First-principles data

r²SCAN gives Y2CoSi (P63/mmc) an atomic volume of 24 Å^3/atom.